gaseous Hf(SiCl3)Cl3 (name: trichloro(trichlorosilyl)hafnium) was studied in ωB97X-D3(BJ), where its Hirshfeld charge on the Hf atom equals 0.59 e, its Hirshfeld charge on the trichlorosilyl ligand equals -0.16 e and its Hirshfeld charge on each lone Cl on the central Hf equals -0.15 e.
Within ωB97X-D3(BJ), gaseous Hf(O)H (name: hydridooxohafnium) is found to have a Hirshfeld charge on the Hf atom of 0.67 e, a Hirshfeld charge on the O atom of -0.49 e, a Hirshfeld charge on the H atom of -0.18 e, a Hirshfeld spin population on the Hf atom of 0.96, a Hirshfeld spin population on the O atom of 0.00 and a Hirshfeld spin population on the H atom of 0.04.